Computed values

compound	symmetry	system	functional	remark	result
hydroxylated wurtzite ZnO(0001), with 5.6 bridging OH per nm²	-	N atom (in C6H18N3Sn; bonded to 2 C and Sn) of the adsorbed product of the step O-H* + Sn(NMe2)4 → O-Sn(NMe2)3* + HNMe2, coverage 0.92 per nm²	r2SCAN ΔSCF on r2SCAN+rVV10 geometries	its lab check passed, but had no case like this; the slab has an unscreened polarization field; the slab's own field lowers the top's lines by roughly 0.2 eV against the substrate's; the product may have lower forms	core-level N 1s binding energy (from the vacuum level of the adsorbate-free surface, calibrated to one measured line) 401.09 eV
0.25 ML O(hcp)/Ru(0001)-(2×2)	-	Cl atom (bonded to Mo, and to Ru of the surface; one of 2 alike) of intact adsorbed MoCl5, coverage 0.99 × 10¹⁴ cm⁻²	r2SCAN+rVV10	at best metastable, as a reacted form is lower	bond length Cl-Mo 2.48 Å; bond length Cl-Ru (to the surface) 2.43 Å; height above the adsorbate-free surface's top heavy atom 1.2 Å
Zr-alloyed CaTiO₃ perovskite with 7 Zr on the Ti sublattice per 8 formula units	-	SG P-1, 1 SQS cell, unstressed	HSE06 on r2SCAN+rVV10 geometries	not checked against measurements	theoretical band gap 4.93 eV
α-quartz SiO₂	P3₂21, no. 154	Sn_Si-C_O pair, charge +1, spin 1/2, about C1 symmetry, nucleus: Si with 4 O at 1.59 to 1.70 Å, 2.93 Å from the atom with the most spin	HSE06 hybrid DFT	this charge is never the stable one	net spin on the atom (in its Voronoi cell) 0.007 electrons; net s spin on the atom (in its PAW sphere) 0.002 electrons; net p spin on the atom (in its PAW sphere) 0.004 electrons; net d spin on the atom (in its PAW sphere) 0.002 electrons
the reaction Al(CH3CH(CH2)CH3)(Me-amd)* → Al(CH3CH(CH2)CH3)* + Me-amd* on Al-terminated RuAl(100)	-	Me-amd: N,N'-dimethylacetamidinate	optB88-vdW//rev-vdW-DF2	this method puts whole depositions too far uphill	reaction energy (each species adsorbed separately) 0.63 eV
reaction C₂H₅(a) → C₂H₄(a) + H(a) on Al-terminated γ-TiAl(110)	-	-	harmonic transition-state theory on RPBE//rev-vdW-DF2	-	log10 of the forward rate constant in s⁻¹ (200 °C) 1.2; log10 of the forward rate constant in s⁻¹ (300 °C) 3.1; log10 of the forward rate constant in s⁻¹ (400 °C) 4.5; log10 of the backward rate constant in s⁻¹ (300 °C, per site at unit coverages) 10.6
6-atom Pd nanocluster on ML h-BN	-	before reaction with the surface	DFT (PBEsol)	the same calculation in r2SCAN+rVV10 missed its lab check; the program warned about an electronic state; the flat form may be barely stable, or a saddle	energy of the heaped or upright form less the flat-lying form -1.94 eV
InGaZnO₄ (amorphous, low density, 5.24 g/cm³)	-	O atom (bonded to 1 In, 1 Ga and 1 Zn; 3.85 Å from the defect) at interstitial H (charge +1; as a hydroxyl; nearest metals Ga at 2.5 Å, Zn at 2.7 Å, In at 2.9 Å, Ga at 3.0 Å and In at 3.0 Å)	r2SCAN meta-GGA	such values missed their lab check; a learned potential made the glass	quadrupole coupling C_Q of ¹⁷O 4.60 MHz; field-gradient asymmetry η 0.69
vacancy-compensated Y-doped Pca2₁ ZrO₂ (Y on 12.5% of cation sites, vacancies on 3.12% of O sites) with the dopants filling adjacent cation planes normal to b in turn	-	stress-free conditions, Zr₂₈Y₄O₆₂ computational cell, 32 formula units reversing polarization by the lowest-barrier unconstrained path located	DFT (PBEsol)	not checked against measurements; the polar phase is strongly distorted	switching barrier 4.7 meV per formula unit
gaseous MnCp2	-	name: bis(cyclopentadienyl)manganese	r2SCAN-D4//ωB97X-D3(BJ)	not checked against measurements; the double hybrid and the other functionals disagree; a ground state's spin is unsure	adiabatic electron affinity 0.72 eV
non-crystalline TiO₂ with 4.1 surface OH groups per square nanometer	-	reaction O-H* + butanal → O-(butanal·H)*, surface cell area 1.46 nm²	HSE06-D3(BJ)//r2SCAN+rVV10	r2SCAN+rVV10 missed its lab check on barriers; one patch of a glass that a learned potential made	activation barrier (from the adsorbed state) 0.59 eV; transition-state energy (relative to the separated reactants) -0.64 eV
amorphous In-Ga-Zn-O (In:Ga:Zn = 10:1:1)	-	In atom (bonded to 5 O; 3.78 Å from the defect) at an O vacancy (charge 0; the missing O was bonded to 3 In; nearest metals In at 1.9 Å, In at 2.0 Å, In at 2.3 Å, In at 3.5 Å and In at 3.8 Å)	LAK on r2SCAN geometries	such values missed their lab check, which had only other elements; a learned potential made the glass; it may ionize in a larger cell	quadrupole coupling C_Q of ¹¹⁵In 223 MHz
the reaction HCHO* → HCO* + H* on Al/Rh-terminated RhAl(110)	-	-	harmonic transition-state theory on rev-vdW-DF2	this method missed its lab check on barriers	log10 of the forward rate constant in s⁻¹ (200 °C) 10.0; log10 of the forward rate constant in s⁻¹ (300 °C) 10.6; log10 of the forward rate constant in s⁻¹ (400 °C) 11.1; log10 of the backward rate constant in s⁻¹ (300 °C, per site at unit coverages) 7.1; log10 of the reaction probability per collision from the gas (300 °C) 0.0
reaction of adsorbed Hf(NH₃)Cl₄ to give adsorbed Hf(HCl)(NH₂)Cl₃ on a slab of HfN(100) terminated by Hf/N	-	-	r2SCAN+rVV10//rev-vdW-DF2	the same calculation in rev-vdW-DF2 missed its lab check; the program warned about an electronic state	activation barrier from the adsorbed reactant 1.73 eV
bare TiN(100)	-	ordered monolayer of the thiol C11H24OS (R-SH → RS* + ½ H2, R = 11-hydroxyundecyl), 3.74 molecules per nm², 1 per cell	rev-vdW-DF2	not checked against measurements	reaction energy per molecule (from the uncoated surface and the gas, negative if favourable) -2.08 eV; reaction energy per area (from the uncoated surface and the gas, negative if favourable) -7.8 eV/nm²; work function of the uncoated surface 3.20 eV
reaction MoH2Cp2(g) + 3 SiH2I2(g) → MoSi2(s) + SiI2(g) + 5 C2H2(g) + 4 H2(g) + 4 I(g)	-	-	optB88-vdW//rev-vdW-DF2	this method missed its lab check, putting depositions too far uphill	electronic reaction energy 17.28 eV; reaction free energy with each gas at 1 bar (200 °C) 10.32 eV; reaction free energy with each gas at 1 bar (300 °C) 8.99 eV; reaction free energy with each gas at 1 bar (400 °C) 7.66 eV